Simulation summary

Formula  Space group  Theory  Result  measured
B2 ZrZn  -  r²SCAN, from the Fermi surface  mean plasma frequency 1.87 eV  -
Ba1 O4 Se1  No. 62  r2SCAN meta-GGA  formation energy -1.9 eV/atom  formation enthalpy = -1144 kJ/mol (single crystal, 298 K, solution calorimetry)